Computed values

Mo4 S1 Se7 (space group Cm), isolated sheet, 1 layer
functional: PBEsol
effective mass of electrons: 0.51 mₑ

MgZn3Ge4O12 (space group C2)
functional: PBE
effective mass of electrons: 0.31 mₑ

Al2 Ga1 O6 Sc1 (space group Cm)
functional: PBE
effective mass of electrons: 0.37 mₑ

Ga1 Te1 (space group R3m), isolated sheet, 4 layers
functional: PBE+D3(BJ)
effective mass of electrons: 0.26 mₑ

Al1 In1 O3 (space group Cm)
functional: PBE+D3(BJ)
effective mass of electrons: 0.26 mₑ

As1 Ga1 In2 P2 (space group Cc)
functional: PBEsol
effective mass of electrons: 0.05 mₑ

Ag1 Br4 Ga1 (space group C2/m)
functional: LDA
effective mass of electrons: 0.31 mₑ

Al3 As2 P1 (space group Cmc2_1)
functional: RPBE
remark: doubtful
effective mass of electrons: 0.32 mₑ

In1 O9 P3 (space group Cc)
functional: r2SCAN+D3(BJ)
effective mass of electrons: 0.60 mₑ

InSbSe3 (space group R3m), sheet, 1 layer
functional: PBE+D3(BJ)
effective mass of electrons: 0.14 mₑ

rutile-type SiO2
functional: PBEsol
effective mass of electrons: 0.43 mₑ
expt.: SiO2 (amorphous): electron mass = 0.5 m_e (film, tunnelling effective mass, thermally grown thin oxide, Fowler-Nordheim tunnelling)

Al2 N6 Sc3 Y1 (space group C2)
functional: PBE
effective mass of electrons: 0.42 mₑ